formula	method	remark	adsorption Gibbs free energy ΔG<sub>ads</sub>(T, p) at T = 200 °C and p = 10 Pa, harmonic approximation [eV]	adsorption Gibbs free energy ΔG<sub>ads</sub>(T, p) at T = 300 °C and p = 10 Pa, harmonic approximation [eV]	adsorption Gibbs free energy ΔG<sub>ads</sub>(T, p) at T = 400 °C and p = 10 Pa, harmonic approximation [eV]
AlI<sub>3</sub> on Al-terminated Al<sub>3</sub>Ta(110)	optB88-vdW//rev-vdW-DF2	the same calculation in rev-vdW-DF2 missed its lab check on binding energies	-1.26	-0.99	-0.73